clean β-Ga<sub>2</sub>O<sub>3</sub>(010) surface, surface O atom (bonded to Ga, and to C of the adsorbate; 0.1 Å below the adsorbate-free surface's top heavy atom) beside reacted hexafluorobutadiene (split into F (on Ga) and C4F5 (on Ga and O)), surface coverage 0.73 nm⁻² by r2SCAN+rVV10 (remark: the surface is metastable, as it has a lower form; other products may be lower) → interatomic distance between bonded O and Ga atoms 2.10 Å, O–C bond length to the adsorbate 1.22 Å
a-InGaZnO<sub>4</sub> with OH coverage of 6.9 nm⁻², surface O atom (bonded to Ga and Zn, and to Ta of the adsorbate; 0.9 Å below the adsorbate-free surface's top heavy atom) beside the adsorbed product of the step O-Ta(NtBu)(NEt2)2* + H2O → O-Ta(NtBu)(NEt2)(OH)* + HNEt2 (earlier: Ta(NtBu)(NEt2)3 binds at O-H and loses NEt2 as HNEt2), surface coverage 0.86 nm⁻² by r2SCAN+rVV10 (remark: one small patch, and a learned potential made the glass; the surface is metastable, as it has a lower form; the product may have lower forms) → interatomic distance between bonded O and Ga atoms 1.80 Å, interatomic distance between bonded O and Zn atoms 1.85 Å, O–Ta bond length to the adsorbate 2.21 Å